DFT results

## gaseous Fe(CO)4(NMe3)⁻, doublet, in loosely held pieces, anion of: tetracarbonyl(trimethylamine)iron
ωB97X-D3(BJ) results
Hirshfeld partial charge on iron: -0.15 e
unpaired spin population on iron from Hirshfeld analysis: 0.82